crystal & space group & case & method & remark & average electron effective mass [m_0] \\
\hline
ordered Sr0.5Ca0.5SO4 & No. 148 & +1.6% [0001] uniaxial strain & r²SCAN & - & 0.49 \\
barium metasilicate (BaSiO3) & No. 166 & - & GGA-PBEsol & - & 0.42 \\
Cd4MgHgBe2Te8 & Imm2 & +3.6% shear strain between [001] and [010] & r²SCAN & - & 0.12 \\
C12F8AuN5O3 & No. 5 & - & rVV10 & doubtful & 4.90 \\
BiLuH2O2S2 & No. 6 & keeping the YLuH2O2S2 lattice & r²SCAN & - & 0.40 \\
CH3N3O2Se & P-1 & -0.8% biaxial strain in the (010) plane & r2SCAN+D3(BJ) & doubtful & 3.58 \\
Sn2MgO3 & No. 12 & -1% isotropic strain within the (001) plane & rev-vdW-DF2 & doubtful & 0.43 \\
PbZrMg2O6 & No. 146 & - & GGA-PBEsol & - & 0.51 \\